## V_O–H complex near the interface of Al<sub>2</sub>O<sub>3</sub> with As-terminated In<sub>0.5</sub>Ga<sub>0.5</sub>As(001), in amorphous Al<sub>2</sub>O<sub>3</sub>, 2.8 Å from interface 1, where the upper (001) face of In<sub>0.5</sub>Ga<sub>0.5</sub>As, terminated by As, meets Al<sub>2</sub>O<sub>3</sub>
r²SCAN results
remark: one site in one model; shallow levels aren't counted
lowest-energy charge state over the entire In<sub>0.5</sub>Ga<sub>0.5</sub>As bandgap: 1 e